DFT results

HSE06 run on SrCdSn2O6 [R3] finished: calculated Eg (direct) = 3.00 eV, density = 6.92 g cm⁻³, E_compound − E_competing phases = 47 meV/atom